r2SCAN gives a neutral sulfur-on-cadmium antisite (SCd) (site 2 of 3) in ZnCd<sub>3</sub>S<sub>4</sub> in #8 (32-atom cell, from the pure elements) a defect formation enthalpy ΔH<sub>f</sub> of 3.3 eV.

revPBE predicts that a neutral platinum monovacancy (VPt) in a sheet of PtSe<sub>2</sub> (36-atom cell, Pt-rich) (remark: doubtful: it includes the strain energy of another functional's geometry) has a defect formation enthalpy ΔH<sub>f</sub> of 2.9 eV.